Computed values

We ran PBEsol+DMFT on IrCo (I4_1/amd) and found that its largest lasting magnetic moment of any d shell in the paramagnetic regime is 0.400 μ_B and its maximum equal-time d-shell moment is 1.533 μ_B.
We ran r²SCAN+D3(BJ) on a Ca-on-Mg substitution in BaMgPdZn (R3m) (1/8 substitution) and found that its D(E) averaged from about 0.4 eV below to about 0.4 eV above EF is 0.535 states/eV per atom.
We ran HSE12s on ordered Sr2Au3Al0.5Ga0.5 (Fmm2) and found that its D(E) averaged from about 0.4 eV below to about 0.4 eV above EF is 0.473 states/eV per atom.
We ran r2SCAN on a Re-on-vanadium substitution in calcium metavanadate (C2/m) (16.7% Re doping) (remark: doubtful) and found that its M_tot per cell is 2 μ_B.
When V6GaNi (Pm-3) is calculated with PBEsol, the cell volume per atom is 12.7 Å³/atom.
We ran HSE06 on Hf2ZrCo3 (P4/mmm) and found that its D(E) averaged from about 0.2 eV below to about 0.2 eV above EF is 0.301 states/eV per atom and its DOS spin polarization near EF is 47.44 %.
When ordered Sr0.5Ca0.5AuSn(11-20) (P-3m1) (9.6 Å thin film) is calculated with PBEsol, the D(E) averaged from about 0.2 eV below to about 0.2 eV above EF is 0.448 states/eV per atom.
We ran SevenNet-0 (machine-learned potential) on a neutral Ti-on-Bi antisite in TiPd6Bi (P4/mmm) (32-atom supercell, elemental reference states) and found that its formation energy E_f is -0.95 eV.
We ran HSE06 on a Cl-on-N substitution in aluminum nitride (Fm-3m) (12.5% Cl doping) and found that its theoretical width of the largest electronic gap close to EF is 3.357 eV, its theoretical energy gap between occupied and unoccupied states is 0.000 eV and its maximum site-projected spin moment is 0.004 μ_B. As measured, undoped AlN (wurtzite, P63mc) has a band gap of 6.02 eV (298 K).
We ran HSE06 on Ca2Ag3AuGe2S4Se4 (P2) and found that its mass per unit volume is 4.924 g/cc, its average distance from each atom to its closest neighbor is 2.396 angstrom, its lattice constant a is 6.758 angstrom, its lattice parameter b is 7.224 angstrom, its c-axis lattice parameter is 8.238 angstrom and its conventional-cell β is 93.54 degrees.
When the (001) surface of Sr2CrN3 (P-1) (6.0 Å film) is calculated with HSE06, the average distance from each atom to its closest neighbor is 1.987 angstrom, the vertical distance between the film's topmost and bottommost nuclei is 4.791 angstrom and the minimum atomic pair distance r_min is 1.643 angstrom.
We ran r2SCAN on a B-on-S substitution in Pd3AgS4 (P4_2/m) (1/16 substitution) and found that its substitutional energy is 2.47 eV.
When a neutral Ti-on-Ag antisite (site 2 of 2) in K2Ag2TiSe4 (C222) (36-atom supercell, elemental reference states) is calculated with LDA (remark: doubtful: it includes the strain energy of another functional's geometry), the formation energy E_f is -0.50 eV.
When Ti2TaMo6(010) (C2/m) (19.8 Å thin film) is calculated with EAM (force field), the E_surf is 2.20 J m-2.
When Mg2TaPt3 (P4/mmm) is calculated with SCAN+rVV10, the D(E) averaged from about 0.4 eV below to about 0.4 eV above EF is 0.406 states/eV per atom.
When a 2D sheet of ScInS3 (P2_1/m) (thickness of 2 layers) is calculated with r²SCAN+rVV10, the cleaving energy is 0.29 J m-2.